With PBEsol, we obtain for AlBNP [Pmc2₁, no. 26] a V/N of 11.5 A^3/atom.